First-principles data

cubic GaPtTiLi (F-43m, #216) by PBEsol+DMFT => largest local d moment surviving at long times in the paramagnet 0.000 μ_B, maximum instantaneous local moment of a d shell 1.619 μ_B
monoclinic Ru2FeCrTa2 (C2/m, #12), under uniaxial strain of +4.5% in the [100] direction by PBEsol+DMFT => largest local d moment surviving at long times in the paramagnet 1.044 μ_B, maximum instantaneous local moment of a d shell 2.125 μ_B, mass enhancement m*/m 1.599
Nb4W2CoCu (R-3m) by PBEsol+DMFT => largest local d moment surviving at long times in the paramagnet 0.750 μ_B, maximum instantaneous local moment of a d shell 1.740 μ_B, mass enhancement m*/m 1.616
orthorhombic Ni6RhFe (Fmmm, #69) by PBEsol+DMFT => largest local d moment surviving at long times in the paramagnet 2.530 μ_B, maximum instantaneous local moment of a d shell 2.768 μ_B
hexagonal Mg6FeGe2 (P-62m, #189), -4.5% equibiaxial strain in (11-20) by PBEsol+DMFT => largest local d moment surviving at long times in the paramagnet 1.590 μ_B, maximum instantaneous local moment of a d shell 2.099 μ_B, mass enhancement m*/m 3.787
NiTaF6 (Fm-3m) by PBEsol+DMFT (remark: doubtful: the run may have ended in a false, metastable or unconverged electronic or spin state) => largest local d moment surviving at long times in the paramagnet 1.956 μ_B, maximum instantaneous local moment of a d shell 1.971 μ_B
hexagonal CoFeSi (P63/mmc, #194) by PBEsol+DMFT => largest local d moment surviving at long times in the paramagnet 1.391 μ_B, maximum instantaneous local moment of a d shell 2.088 μ_B, mass enhancement m*/m 2.807
orthorhombic GaFe3N (Cmcm, #63), +0.5% equibiaxial strain in (001) by PBEsol+DMFT => largest local d moment surviving at long times in the paramagnet 1.730 μ_B, maximum instantaneous local moment of a d shell 2.305 μ_B, mass enhancement m*/m 3.542
tetragonal CuCoRuTi3 (I4/mmm, #139), -0.75% equibiaxial strain in (001) by PBEsol+DMFT => largest local d moment surviving at long times in the paramagnet 0.479 μ_B, maximum instantaneous local moment of a d shell 1.635 μ_B, mass enhancement m*/m 1.426
trigonal Al3PtNi2 (P3m1, #156), -1% equibiaxial strain in (10-10) by PBEsol+DMFT => largest local d moment surviving at long times in the paramagnet 0.094 μ_B, maximum instantaneous local moment of a d shell 0.979 μ_B, mass enhancement m*/m 1.203
trigonal Pt2Co9Fe (P3m1, #156) by PBEsol+DMFT => largest local d moment surviving at long times in the paramagnet 2.028 μ_B, maximum instantaneous local moment of a d shell 2.509 μ_B
MgCuO2 (I4mm), on the lattice of MgSnO2 by PBEsol+DMFT => largest local d moment surviving at long times in the paramagnet 0.807 μ_B, maximum instantaneous local moment of a d shell 0.922 μ_B